Formula; Space group; Case; Method; Remark; Q with thermal equilibrium vacancies (Ta-rich limit) [eV]; Q with thermal equilibrium vacancies (Si-rich limit) [eV]
hexagonal tantalum disilicide; P6_222; lanthanum diffusion via vacancies, Si sublattice, paired with V_Si, rich limits at the elemental references or the onset of spontaneous vacancy formation, other compounds not considered; RPBE on r2SCAN geometries; "the same calculation in r2SCAN missed its lab check; diffusion in real samples may be far faster"; 1.20; 1.86